1. Sc2CF2 (R-3m), +0.75% shear strain between [11-20] and [0001]: rev-vdW-DF2 total energy per atom referenced to zero strain 0.027 meV/atom, shear stress 0.080 GPa
2. ZnCdTe2 (P-4m2), ε_[110] = -3%, uniaxial: PET-OMat-S (machine-learned potential) total energy per atom referenced to zero strain 2.528 meV/atom, uniaxial stress σ (positive in tension) -0.793 GPa
3. Sr2Pt4AgSb3 (P-4m2), ε_[001] = -1.5%, uniaxial: PET-MAD-S 1.6 (machine-learned potential) total energy per atom referenced to zero strain 0.901 meV/atom, uniaxial stress σ (positive in tension) -0.782 GPa
4. In2AlGaSe4 (P1), biaxially strained by -0.8% in the (010) plane: PET-OMAD-S (machine-learned potential) total energy per atom referenced to zero strain 0.577 meV/atom, average in-plane stress (tensile positive) -0.440 GPa
5. Mg2RhCuO6 (R3), ε_[11-20] = +3%, uniaxial: SevenNet-l3i5 (machine-learned potential) total energy per atom referenced to zero strain 3.551 meV/atom, uniaxial stress σ (positive in tension) 3.719 GPa
6. C4H4O2 (P21), biaxially strained by +1% in the (001) plane: r²SCAN+D3(BJ) total energy per atom referenced to zero strain 0.094 meV/atom, average in-plane stress (tensile positive) 0.148 GPa
7. TiGeO4 (I-4), biaxially strained by -0.75% in the (001) plane: r2SCAN meta-GGA total energy per atom referenced to zero strain 0.132 meV/atom, average in-plane stress (tensile positive) -0.134 GPa
8. silica (P1), ε_[100] = -1%, uniaxial: non-SCC DFTB (tight binding) total energy per atom referenced to zero strain 0.536 meV/atom, uniaxial stress σ (positive in tension) -1.053 GPa
9. NbCu7 (Fm-3m), (001)-plane biaxial strain: +1.6%, cell clamped out of plane: DFT (PBEsol) (remark: doubtful: the cells may be in different spin or electronic states, so their differences needn't come from the stated change) total energy per atom referenced to zero strain -0.387 meV/atom, average in-plane stress (tensile positive) 4.593 GPa
10. GeSi5 (P3m1), +2.4% uniaxial strain along [11-20], other dimensions held: DFT (PBEsol) total energy per atom referenced to zero strain 6.310 meV/atom, uniaxial stress σ (positive in tension) 3.993 GPa
11. MoCrSb4 (Cm), biaxially strained by +2.4% in the (001) plane: PET-OMat-S (machine-learned potential) total energy per atom referenced to zero strain 6.967 meV/atom, average in-plane stress (tensile positive) 2.224 GPa
12. CaPd4O8 (R-3m), biaxially strained by -1.5% in the (0001) plane: BEEF-vdW total energy per atom referenced to zero strain 4.145 meV/atom, average in-plane stress (tensile positive) -3.084 GPa
13. Ga5Al3Te3Se5 (P3m1), strained +1.2% in shear between [11-20] and [1-100]: MACE-MPA-0+D3(BJ) (machine-learned potential) total energy per atom referenced to zero strain 0.305 meV/atom, shear stress 0.305 GPa
14. Ta6FeP2 (P-62m), +1.12% shear strain between [1-100] and [11-20]: PET-OMat-S (machine-learned potential) total energy per atom referenced to zero strain 0.543 meV/atom, shear stress 1.051 GPa
15. perovskite strontium stannate (Pnma), strained +5.4% in shear between [001] and [010]: rigid-ion Morse (force field) total energy per atom referenced to zero strain 10.86 meV/atom, shear stress 4.800 GPa
16. BiVCl6 (R-3), +1% uniaxial strain along [0001]: SevenNet-0 (machine-learned potential) total energy per atom referenced to zero strain 0.235 meV/atom, uniaxial stress σ (positive in tension) 0.279 GPa